First-principles data

SrMgPt2Sn in I-4m2 by GGA-PBEsol => lowest zone-center optical phonon frequency (negative if imaginary) 86.41 cm^-1
Sc3Ru2Ir in P-3m1 by PET-OMat-S (machine-learned potential) => lowest zone-center optical phonon frequency (negative if imaginary) 74.93 cm^-1
Hf2ZnIn in P4/mmm by PET-OMAD-S (machine-learned potential) => lowest zone-center optical phonon frequency (negative if imaginary) 81.95 cm^-1
MgAgSn in I4/mmm, No. 139 by GGA-PBEsol => lowest zone-center optical phonon frequency (negative if imaginary) 40.26 cm^-1